First-principles data

Within HSE06 on r2SCAN geometries, an In atom (neighbours O at 2.12, 2.13, 2.15, 2.16 and 2.22 Å; nearest metal Ga at 3.15 Å; 4.81 Å from the defect) at an O vacancy (charge +1; the missing O was bonded to 2 Ga; nearest metals Ga at 1.7 Å, Ga at 1.9 Å, Ga at 2.6 Å, In at 3.3 Å and In at 3.6 Å) in amorphous In-Ga oxide (In:Ga = 1:2) (remark: not checked against measurements; a learned potential made the glass; this method's Ga and In couplings were 30 to 70% too small in two measured radicals; the isotropic part lacks core polarization; this form is never the stable one in HSE06) is found to have an isotropic ¹¹⁵In hyperfine coupling of 114 MHz, a principal ¹¹⁵In hyperfine value (smallest in size) of 107 MHz, a principal ¹¹⁵In hyperfine value (middle in size) of 108 MHz and a principal ¹¹⁵In hyperfine value (largest in size) of 126 MHz. Within PBEsol on rescaled r2SCAN geometries (VASP), zirconium replacing indium at the intrinsic stacking fault on the (111) plane in indium phosphide [F-43m, no. 216] (charge state +1) (remark: not checked against measurements; uncertain by about 0.005 eV from the potential step across the fault) is found to have a segregation energy (on the site nearest the fault plane, negative if bound, from the side of the polar fault on which the guest's energy is lower) of -0.077 eV. A substitutional iron impurity at the gallium site in IGZO [P2/m, no. 10] (cation-ordered structure, lowest-energy configuration for each charge state) was studied in r2SCAN meta-GGA (remark: the supercell may bias an open shell's anisotropy; not checked against measurements), where its lowest principal value of the elastic dipole (positive if it expands the crystal) (charge +1, Fermi level at the valence band top) equals -0.2 eV, its middle principal value of the elastic dipole (positive if it expands the crystal) (charge +1, Fermi level at the valence band top) equals 0.9 eV and its highest principal value of the elastic dipole (positive if it expands the crystal) (charge +1, Fermi level at the valence band top) equals 2.0 eV. Within PBEsol ΔSCF on r2SCAN geometries, a native aluminum interstitial in aluminum nitride (charge +1, atom: N with 5 Al at 1.91 to 2.13 Å, 1.9 Å from the defect) (remark: such values missed their lab check) is found to have a core-level N 1s binding-energy shift (relative to the perfect crystal) of 1.25 eV. Within DD-PBE0 on HSE06 geometries, platinum at an interstitial site in α-quartz silica [P3_221, no. 154] (charge +1, spin 1/2, about C2 symmetry, nucleus: Pt with 2 O at 2.05 Å, part of the defect and with the most spin) (remark: transition-metal guests' couplings missed their lab check; much of the isotropic part may be the PAW potential's error; the orbital term is left out, and may be large) is found to have an isotropic ¹⁹⁵Pt hyperfine coupling a of 6876 MHz. the gas-phase reaction GeH3(OiPr) → GeH3(OH) + propene was studied in ωB97M(2)//PBE0-D3(BJ) (remark: not checked against measurements), where its activation enthalpy at 298 K (one step) equals 255.9 kJ/mol. S substituting for Si at the (101) twin boundary in C54 TiSi2 (one solute atom per 0.80 nm², with a the shortest axis and c the longest) was studied in DFT (PBEsol) (remark: not checked against measurements), where its segregation energy from a substitutional site in bulk TiSi2 (negative if bound) (most stable site) equals 0.15 eV. The reaction Ru(C6H6)(chd) → Ru(chd)* + C6H6* (Ru(C6H6)(chd) = (benzene)(1,3-cyclohexadiene)ruthenium) at a full inhibitor layer of bis(dimethylamino)dimethylsilane (bound by SiMe2(NMe2)2 → SiC6H17N2* + ½ H2; 1.9 per nm²) on bare Ru(0001) (1.57 nm² cell, gas at 10 Pa) was studied in transition-state theory on rev-vdW-DF2//r2SCAN+rVV10 (remark: not checked against measurements; a higher saddle may lie on the way; an unconfirmed saddle; the inhibitors move aside, over an unknown barrier; with estimated vibrations), where its log10 of the rate constant of the reaction from the adsorbed state in s⁻¹ (250 °C) equals 1.5. Within ωB97X-D3(BJ), gaseous MoO2F⁺ (singlet, cation of: fluorodioxomolybdenum) is found to have a Mo-O distance (center to ligand) of 1.631 Å, a Mo-F distance of 1.804 Å, a F-Mo-O angle of 111 degrees and a O-Mo-O angle of 104 degrees. Within B2GP-PLYP-D3(BJ)//ωB97X-D3(BJ), gaseous SiH3(nBu) (name: butylsilane) (remark: not checked against measurements) is found to have a vertical ionization energy of 10.42 eV and an adiabatic ionization energy of 9.44 eV. the first transition state in the aqueous cleavage of the Ge-N bond of Ge(OH)3-NHGeH3 (a cluster model of germanium oxynitride) by HF with H3O⁺ (3 further explicit waters, etchant at 1 mol/L, its parts already together, associative path; at this point: Ge-F forms and H transfer) was studied in ωB97M-V/SMD//B3LYP-D4, where its Ge-N Wiberg bond order (bond to the leaving group) equals 0.58, its intrinsic atomic orbital charge on the central Ge equals 1.73 e, its intrinsic atomic orbital charge on the leaving N equals -0.86 e and its Ge-F Wiberg bond order (forming bond) equals 0.15. Within transition-state theory on HSE06-D3(BJ)//r2SCAN+rVV10, MoO2Cl2 adsorbed on a full inhibitor layer of methanethiol (bound by MeSH + OH* → CH3S* + H2O; 4.5 per nm²), less one molecule per cell, on amorphous Al2O3 with 7.2 OH per nm² (1.11 nm² cell, gas at 10 Pa) (remark: not checked against measurements; one patch of a glass that a learned potential made; the slab has a lower form; with estimated vibrations) is found to have a log10 of the equilibrium fractional coverage by the intact molecule, ignoring reactions (400 °C) of -2.7. Within ωB97X-D3(BJ), gaseous Ge(SH)⁺ (singlet, cation of: (sulfanyl)germanium) is found to have a Ge-S distance of 2.132 Å. SiCl2N(C(CH3)(NCH(CH3)2))(CH(CH3)2)/CoSi(100) (Co/Si-terminated) was studied in r2SCAN+rVV10//rev-vdW-DF2 (remark: the same calculation in rev-vdW-DF2 missed its lab check; the slab's lower magnetic state isn't used), where its formation energy (against CH4(g), NH3(g), SiH4(g), HCl(g) and H2(g)) equals 2.83 eV. Within RPBE//r2SCAN+rVV10, the removal of one surface atom as MoF4(g) on F-adsorbed Mo(110) (θ = 7.2 F/nm², initially adsorbate-free surface) (surface area of 0.84 nm² per cell) (remark: not checked against measurements; an upper bound) is found to have a removal energy (at the easiest site found, with any ligands taken from the surface) of 5.37 eV. the NCO⁺ + Ge(NCO)3 + 2e⁻ fragmentation channel of gas-phase Ge(NCO)4 under electron impact was studied in ωB97M-V//ωB97X-D3(BJ) (remark: not checked against measurements), where its thermochemical threshold energy at 0 K equals 15.76 eV. the body-centred cubic Mo(110) contact with a 3-atomic-layer rocksalt-structure TiN(111) interlayer, N-terminated (stack given from the bottom up, 10/9/10 in-plane cell matching, maximum strain 0.9%, parallel close-packed rows) was studied in PBEsol + Landauer transport (remark: the same calculation in r2SCAN missed its lab check on sharp joins of pure metals; an idealized interface), where its specific resistance equals 2.24 fΩ m², its mean electron reflection probability equals 72.7 % and its Landauer conductance per area equals 0.3250 ×10¹⁵ S/m². The reaction Si-O + HCl → Si-Cl + H-O of one molecule with one Si-O bond in fluorosilicate glass (SiOF) with 7 atomic percent fluorine (model composition Si36F8O68) (one bond chosen as representative, 1.6 Å long, coordination 3 O + 1 F at the attacked Si and 2 Si at the leaving O, angle at that O 136°) was studied in PBE0-D3(BJ) on r2SCAN+rVV10 geometries (remark: barely checked against measurements; the glass is a bond-switching model; probably about 0.2 eV too low, to judge by coupled cluster on molecules; the highest of 2 saddles), where its transition-state energy (relative to the free gas and the empty glass) equals 1.72 eV and its activation barrier (from the molecule's lowest state beside the bond) equals 0.79 eV. polar orthorhombic ZrO2 (space group 29) with cation-site Bi at 6.25% and compensating O vacancies on 1.56% of the O sublattice (relaxed lattice parameters and positions (zero stress), one Zr30Bi2O63 SQS, no configurational averaging) was studied in r2SCAN meta-GGA, where its mean static permittivity (at fixed strain) equals 26.9, its static permittivity along the long axis a (at fixed strain) equals 22.9, its static permittivity along b (at fixed strain) equals 28.3 and its static permittivity along the polar axis c (at fixed strain) equals 29.4. Within RPBE//rev-vdW-DF2, PF2 on the (111) surface of rhodium (remark: the same calculation in rev-vdW-DF2 missed its lab check) is found to have a formation energy (against HF(g), PH3(g) and H2(g)) of -2.06 eV. A substitutional arsenic impurity at the tungsten site in 2H-tungsten disulfide [P6_3/mmc, no. 194] was studied in DD-RSH-CAM (remark: a charge may not be stable; a further charge may be stable; this method missed its lab check), where its lowest stable charge equals -1 e. Within r2SCAN meta-GGA, an In atom (neighbours O at 2.05, 2.14, 2.14 and 2.29 Å; nearest metal Ga at 3.18 Å; 1.88 Å from the defect) with the most spin in its sphere at an O vacancy (charge +1; the missing O was bonded to 3 In; nearest metals In at 1.9 Å, In at 2.2 Å, In at 2.3 Å, Ga at 3.0 Å and Zn at 3.1 Å) in amorphous InGaZnO_x (In/Ga/Zn molar ratio 4/2/3) (remark: not checked against measurements; a learned potential made the glass; it may ionize in a larger cell; this method's Ga and In couplings were 30 to 70% too small in two measured radicals; the isotropic part lacks core polarization; this form is never the stable one in HSE06) is found to have an isotropic ¹¹⁵In hyperfine coupling of 2132 MHz, a principal ¹¹⁵In hyperfine value (smallest in size) of 2066 MHz, a principal ¹¹⁵In hyperfine value (middle in size) of 2068 MHz and a principal ¹¹⁵In hyperfine value (largest in size) of 2261 MHz. Within PBE0-D3(BJ)/SMD//B3LYP-D4, the Si–F bond-breaking reaction of Si(OH)3-F with water in the aqueous phase (3 additional explicit water molecules, pure water, associative mechanism) (remark: this method missed its lab check) is found to have a Gibbs energy barrier at 25 °C (largest rise from the reactants or any minimum reached first) of 74.8 kJ/mol and a log10 of the Eyring rate per bond in s⁻¹ (25 °C, in pure water) of -0.3. Within r2SCAN+rVV10, single Ru atom on freestanding 1H-MoSe2 monolayer with an Se divacancy formed by removing the top and bottom Se atoms of one column (remark: this method missed its lab check) is found to have a binding energy (at its deepest site, against the free atom, positive if bound) of 4.70 eV, an energy relative to the free atom (at the transition state for passing through) of -3.35 eV, an energy relative to bulk Ru (at its deepest site) of 1.97 eV, an energy relative to bulk Ru (at the transition state for passing through) of 3.32 eV, an energy relative to an adatom on the pristine sheet (at its deepest site) of -2.23 eV and an energy relative to an adatom on the pristine sheet (at the transition state for passing through) of -0.88 eV. Within binary-encounter-Bethe (BEB) theory on Hartree-Fock orbitals with an ωB97M-V threshold, gaseous HfHCl2 (name: dichlorohydridohafnium) (remark: not checked against measurements; Hartree-Fock's electronic state may differ from DFT's) is found to have a total electron-impact ionization cross section at 50 eV of 10.5 Å², a total electron-impact ionization cross section at 70 eV of 10.9 Å², a total electron-impact ionization cross section at 100 eV of 10.4 Å², a total electron-impact ionization cross section at 200 eV of 7.99 Å², a total electron-impact ionization cross section at 500 eV of 4.59 Å² and a total electron-impact ionization cross section at 1000 eV of 2.76 Å². Within ωB97M-V//ωB97X-D3(BJ), loss of O⁻ from gaseous NiOBr⁻ to give NiBr (remark: not checked against measurements; unsure, as CCSD(T) disagrees) is found to have a dissociation energy at 0 K of 5.02 eV. Within r2SCAN+rVV10, one N2 molecule in phosphosilicate glass with one P to eight Si (modelled as Si32P4O74) (remark: not checked against measurements; the glass is a bond-switching model) is found to have a barrier to permeation (highest point of the easiest path through the glass, relative to the free gas, median over 5 cells) of 0.80 eV, a barrier to permeation with zero-point energy (highest point of the easiest path through the glass, relative to the free gas, median over 5 cells) of 0.85 eV, a barrier to diffusion (highest point of the easiest path through the glass, relative to the lowest site, median over 5 cells) of 1.09 eV and a barrier to diffusion with zero-point energy (highest point of the easiest path through the glass, relative to the lowest site, median over 5 cells) of 1.12 eV. The reaction HF(g) → F(surface) + 1/2 H2(g) on F-adsorbed Al(110) (θ = 6.7 F/nm², initially adsorbate-free surface) (surface area of 0.90 nm² per cell) was studied in rev-vdW-DF2//r2SCAN+rVV10 (remark: r2SCAN+rVV10 missed its lab check; a rebuilt layer, which a real surface needn't reach), where its mean reaction energy (from zero up to this coverage) equals -1.85 eV. Within transition-state theory on optB88-vdW//r2SCAN+rVV10, the reaction Ru(tmm)(CO)3 → Ru(tmm)(CO)2* + CO (Ru(tmm)(CO)3 = tricarbonyl(trimethylenemethane)ruthenium) at a full inhibitor layer of acetic acid (bound by AcOH + OH* → C2H3O2* + H2O; 5.6 per nm²) on native copper oxide modeled as Cu2O(100) with 5.6 bridging OH nm⁻² (at a gas pressure of 10 Pa, in a 1.43 nm² simulation cell) (remark: not checked against measurements; a surface atom is drawn up, over an unknown barrier; from a constrained structure, not a true saddle; its electronic state is in doubt; with estimated vibrations) is found to have a log10 of the rate constant of the reaction from the adsorbed state in s⁻¹ (250 °C) of -28.6. Within r2SCAN+rVV10, an Li adatom on monolayer 1H-MoS2 (free-standing, one S vacancy in the upper face) under 4% biaxial tension (adsorption site on approach from below) (remark: this method missed its lab check) is found to have a height above the sheet's mid-plane of -2.95 Å. the fcc Rh(111)/NaCl-type TaC(001) (4 atomic layers)/fcc Rh(111) stack (bottom/middle/top, surface cell ratio 5:3:5, ε_max = 2.9%, in-plane rotation of close-packed rows between adjacent crystals 14° (lower interface), 14° (upper interface), leads co-oriented) was studied in r2SCAN meta-GGA (remark: an idealized interface), where its net Bader charge per area of the lower Rh equals -2.1 e/nm², its net Bader charge per area of the TaC equals 4.3 e/nm² and its net Bader charge per area of the upper Rh equals -2.2 e/nm². Within r2SCAN with semicore states, an O atom (bonded to 1 In and 2 Ga at 1.86 to 2.11 Å) (the higher in coupling of 2 such) in amorphous InGaZnO_x (In/Ga/Zn molar ratio 1/4/1) (melt-quench model no. 1, without defects) (remark: such values missed their lab check; a learned potential made the glass) is found to have a quadrupole coupling C_Q of ¹⁷O of 3.88 MHz.